Calculated properties

Bi incorporated on the C sublattice in 4H-silicon carbide (polytype 4H, site C_h, q = +1, carrier scattering excluded, direction-averaged) was studied in PBEsol (partly with r2SCAN force constants) + T-matrix and Boltzmann transport (remark: the same calculation in r2SCAN missed its lab check on dopants that give free carriers; the defect's scattering is probably a little low; rough, as it's largely extrapolated to long waves; from a small supercell, whose images affect the defect strongly), where its lattice thermal conductivity κL (300 K, 1e21 defects/cm³) equals 29.7 W m⁻¹ K⁻¹.